Ti substitution for Si at the (110) TB in MnP-type NiSi (areal solute density 1/0.68 nm⁻²) was studied in DFT (r2SCAN) (remark: not checked against measurements), where its segregation energy at the most stable site, relative to a substitutional site in bulk NiSi (negative = favorable segregation) equals -0.95 eV.
Si substituting for Ni at the coincidence interface of Pnma NiSi(010) with Ta-terminated WC-type TaN(0001) (one antisite atom per 1.42 nm², matched at 5:19 surface cells, rotated by 7.4°, TaN strained by 3.5% and -3%) was studied in RPBE (remark: not checked against measurements; an idealized interface, with no sites tried inside the TaN), where its segregation energy at the most stable site, relative to a substitutional site in bulk NiSi (negative = favorable segregation) equals -2.13 eV.